HSE06+D3 run on VPO₅ (P4/nmm, tetragonal) finished: calculated bandgap energy = 3.10 eV
HISS run on CsPbAs (R3m), (010) surface, 19.6 Å film finished: calculated bandgap energy = 0.73 eV
TPSS run on Mg2SnO4 (Cmc21) finished: calculated bandgap energy = 2.81 eV
vdW-DF3-opt1 run on strontium tantalum oxide (Sr₂Ta₂O₇) (C2/m, monoclinic), (1 1 0) surface plane, 5.6 Å thick film finished: calculated bandgap energy = 3.74 eV; vs measured: bulk Sr2Ta2O7 (Cmcm): band gap 4.6 eV (powder)